DFT results

Q: What does r2SCAN with HSE06 band edges give for the point defect V_O in triclinic KLi4NbO5 [No. 2] (site 2i at 0.42 0.71 0.87)?
A: The emission bandwidth at 300 K for hole capture by a center of charge +1 is 0.72 eV.

Q: What does r2SCAN with HSE06 band edges give for the point defect B_N in β-Li3BN2 (site 4e at 0.07 0.56 0.78)?
A: The number of unpaired electrons per defect of charge +2 is 0.00, the number of unpaired electrons per defect of charge +1 is 1, the number of unpaired electrons per defect of charge 0 is 2, the number of unpaired electrons per defect of charge -1 is 1 and the number of unpaired electrons per defect of charge -2 is 0.00.

Task: estimate the r2SCAN+rVV10 with HSE06 band edges result for the point defect S_i in alpha-SnS [No. 62] (in the growth that favours it most) (remark: further charges may be stable).
Answer: defect formation energy at mid-gap 2.20 eV

Task: estimate the r2SCAN+rVV10 result for monoclinic Ag3SbTe4 [No. 12].
Answer: N(EF) with SOC 0.41 per eV per atom

Task: estimate the HSE result for the (La_Al–V_O) defect complex in sapphire (Al2O3).
Answer: (2+/+) double donor level above the valence band 4.21 eV, (2+/+) double donor level below the conduction band 3.90 eV, (+/0) donor level above the valence band 4.69 eV, (+/0) donor level below the conduction band 3.42 eV, (0/-) acceptor level above the valence band 6.98 eV and (0/-) acceptor level below the conduction band 1.13 eV

Task: estimate the r2SCAN+rVV10 with HSE06 band edges result for the point defect Li_Ba in hexagonal LiBaAs [No. 187] (in the growth that favours it most).
Answer: formation energy in the +3 charge state with the Fermi level at the valence band maximum 2.35 eV, formation energy in the 0 charge state with the Fermi level at the valence band maximum 2.20 eV and formation energy in the -1 charge state with the Fermi level at the valence band maximum 2.21 eV

Q: What does HSE give for the (100) surface of SrV3O7 [Pnma] (ending in Sr over 2 O, O and 2 V, from the bulk band edges)?
A: The ionization potential is 4.13 eV.

Task: estimate the HSE result for the point defect H_i in tetragonal Sc2WO6 [No. 136] (remark: further charges may be stable).
Answer: (+/0) donor level above the valence band 3.37 eV and (+/0) donor level below the conduction band 0.56 eV

Task: estimate the r²SCAN result for a random alloy of Nb0.75Ta2.25B4 [Immm].
Answer: cell volume per atom 10.3 Å³/atom

Task: estimate the r2SCAN+rVV10 result for rhombohedral SrZn [No. 166].
Answer: formation energy per atom -0.19 eV per atom

Task: estimate the r²SCAN result for the C14 HfAl2(0001) surface [No. 194] (Hf-terminated, with Al beneath and, on the other side, terminated by 3 Al, with Hf beneath).
Answer: average surface energy 1.70 J/m^2 and tensile surface stress averaged over both faces and all in-plane directions 1.7 N/m

Q: What does r²SCAN give for the (13-1) surface of Ag2Cr2GeS6 [C2/m] (ending in 3 S over Ag2Cr2Ge)?
A: The local moment on the chromium atoms nearest the surface is 2.69 μ_B.